Computed values

cubic yttrium sesquioxide, antimony atom occupying an yttrium lattice site (Sb$_\text{Y}$), on Y bonded to 6 O at 2.28 Å on average, magnetization 0 μB per cell at charge -2 and 1 μB per cell at charge -3 by HISS (remark: it has rearranged away from the named sites; one charge is never the lowest (negative U); one vibration describes it poorly; from an extrapolated curve; such values missed their lab check) -> Huang Rhys factor (charge -3, from the geometry of charge -2) 98